DFT results

[optB88-vdW//r²SCAN+rVV10] amorphous SiO2 with 4.1×10¹⁴ OH/cm², reaction O-[C4H12NSi]* + HfCp2Cl2 → O-Hf(C5H5)2Cl* + [C4H12NSi]Cl (HfCp2Cl2 = dichlorobis(cyclopentadienyl)hafnium) at a full inhibitor layer of bis(dimethylamino)dimethylsilane (bound by SiMe2(NMe2)2 + H* → SiC4H12N* + C2H7N; 2.1 per nm²), simulation cell cross-section 1.45 nm² (remark: not checked against measurements; a higher saddle may lie on the way; one patch of a glass that a learned potential made; the slab has a lower form): ETS relative to the separated reactants = 2.02 eV, transition-state energy relative to the adsorbed state = 3.18 eV
[a collision-limit estimate on CCSD(T)//PBE0-D3(BJ)] gas-phase reaction MnCp(C2H4)(CO)2 → MnCp(C2H4)(CO) + CO (remark: not checked against measurements): log10(k∞,max/s⁻¹) at 200 °C = 0.6, log10(k∞,max/s⁻¹) at 300 °C = 3.8, log10(k∞,max/s⁻¹) at 400 °C = 6.1
[r²SCAN+rVV10] tetragonal (P42/nmc) HfO2 with Mo on 12.5% of the cation sites and compensating vacancies on 6.25% of the cation sites, stress-free, one quasi-random Hf26Mo4O64 cell (remark: the tetragonal cell is distorted, and is tetragonal only on average): average AIM (Bader) charge of Mo = 2.85 e, average AIM (Bader) charge of Hf = 2.74 e, average AIM (Bader) charge of O = -1.29 e
[r2SCAN meta-GGA] monoclinic indium gallium zinc oxide (InGaZnO4) in P2/m, Zn vacancy next to a Ga antisite on the Zn site (V(Zn)–Ga(Zn)), -1 charge state, Ga and Zn arranged in ordered rows (remark: such values missed their lab check, which had only other elements): initial-state Ga 2p core-level shift ΔEB with respect to the perfect crystal for the atom at 1.6 Å from the defect centre = -0.27 eV, gallium 2p initial-state chemical shift in binding energy, referenced to the perfect lattice and averaged over the 2 atoms in the lower-valued of 2 distinct sets lying 2.8 Å from the centre of the defect = -0.52 eV, initial-state ΔEB(Ga 2p) w.r.t. perfect crystal (avg. of 2 atoms at r = 2.8 Å from defect center, higher-valued of 2 site types at this r) = -0.20 eV, mean initial-state Zn 2p binding energy shift of 2 atoms at 3.6 Å from the defect centre, relative to the pristine crystal = -0.42 eV, initial-state Ga 2p core-level shift ΔEB with respect to the perfect crystal for the atom at 4.3 Å from the defect centre = -0.52 eV
[rev-vdW-DF2] SiH4(ads) → SiH3(ads) + H(ads) on Mo(110) at a Br precoverage of 3.6 nm⁻², cell cross-section 1.12 nm^2 (remark: this method missed its lab check on clean surfaces' barriers; an adsorbed state may be short-lived): reverse activation energy relative to the separately adsorbed products = 0.57 eV
[r²SCAN-D4//ωB97X-D3(BJ)] gas-phase ion-pair formation e⁻ + Hf(NEt2)2 → Hf(NEt2)⁺ + NEt2⁻ + e⁻ (remark: not checked against measurements): thermodynamic threshold (T = 0 K) = 8.58 eV
[r2SCAN meta-GGA] gallium mononitride (GaN), H in an interstitial position next to N-site P (H(i)–P(N)), charge -1, atom: N with 4 Ga at 1.91 to 1.99 Å, 2.4 Å from the defect: ground-state q_Bader(N) = -1.61 e, shift in the QTAIM atomic charge of N from its value in the defect-free crystal = 0.00 e
[DFT (PBEsol)] Ti-doped m-ZrO2 (P21/c), 6.25 cat% Ti, on a (001) polar-phase template at +2% epitaxial strain, in its own energetically favored orientation, one Zr30Ti2O64 quasirandom configuration (remark: not checked against measurements): minimum pseudocubic lattice parameter = 5.126 Å, bpc (apc ≤ bpc ≤ cpc) = 5.131 Å, longest pseudocubic axis = 5.354 Å
[transition-state theory on rev-vdW-DF2 with r²SCAN+rVV10's prefactor] single Al adatom on clean Si(100)-p(2×2) with buckled dimers (remark: the same calculation in r2SCAN+rVV10 missed its lab check on barriers): per-path rate constant for hopping in the direction with the second-lowest barrier at 25 °C = 37000 s⁻¹, per-path rate constant for hopping in the direction with the second-lowest barrier at 100 °C = 1.9e+06 s⁻¹, per-path rate constant for hopping in the direction with the second-lowest barrier at 250 °C = 1.6e+08 s⁻¹, per-path rate constant for hopping in the direction with the second-lowest barrier at 400 °C = 1.9e+09 s⁻¹
[ωB97M-V/SMD//B3LYP-D4 with no outer waters] aqueous [TaF7]²⁻, capped trigonal prismatic, singlet: min. Ta-F Wiberg bond order (WBO) = 0.56, max Wiberg BO for Ta–F bonds = 0.62
[HSE06 (partly with r²SCAN force constants) + T-matrix] 4H-carborundum, C-site Te (Te(C)), polytype 4H, cubic (k) C lattice site, charge state q = +2 (remark: not checked against measurements; the defect's scattering is probably a little low; a weak resonance can come from the cell's size; from a small supercell, whose images affect the defect strongly): phonon-scattering resonance frequency f_res = 3.6 THz
[r²SCAN+rVV10] Ge(111), with one H on each top Ge atom, etch step F2(g) → F (on the site's neighbour Ge and a further Ge) + F (on the site's own Ge), with the surface's Ge-Ge parted (the first reaction of F2 near the Ge-Ge back bond of (*Ge)3GeF), 1.25 nm² cell (remark: not checked against measurements): E(product) − E(separated reactants) = -4.69 eV
[optB88-vdW//rev-vdW-DF2] COH surface species on ScSi(010) with Sc and Si in the topmost layer (axis lengths c < a < b) (remark: the same calculation in rev-vdW-DF2 missed its lab check; the program warned about an electronic state; some starts fell apart, so it may be short-lived): formation energy E_f with respect to gaseous CH4, H2O and H2 = 1.99 eV
[optB88-vdW//rev-vdW-DF2] CH3CH2CH2CH3(ads) → CH3CH2CH2CH2(ads) + H(ads) on the Rh(111) surface (remark: not checked against measurements): reaction energy with each species adsorbed separately = 0.15 eV
[rev-vdW-DF2] ligand dissociation (Al(N(CH3)2)3Cl* → Al(N(CH3)2)2Cl* + N(CH3)2*) on the Al/Ir termination of IrAl(110) (remark: DFT didn't follow the whole path): length of the breaking Al-N bond in the transition state = 2.00 Å, imaginary frequency of the transition state (magnitude, rigid slab) = 43 cm^-1, Bader charge on the adsorbate in the transition state (net) = -0.90 e, ZPE difference between transition state and initial state = -0.05 eV
[HSE06 hybrid DFT] monoclinic zirconium(IV) oxide, Zr-site C (C(Zr)) (remark: this charge state isn't settled): minimum C–O interatomic distance in charge state +4 = 1.26 Å, C displacement from the ideal lattice site, charge state +4 = 1.26 Å, minimum C–O interatomic distance in charge state +2 = 1.28 Å, C displacement from the ideal lattice site, charge state +2 = 1.34 Å, minimum C–O interatomic distance in charge state +1 = 1.27 Å, C displacement from the ideal lattice site, charge state +1 = 1.33 Å